First-principles data

* α-AlF3(11-20), reaction Al* + 3 F* → Al vacancy + AlF3(g) at a top Al atom (originally bonded to 5 F), 1.39 nm² cell: ωB97M-V//r2SCAN+rVV10 (remark: not checked against measurements) etch product desorption energy 4.06 eV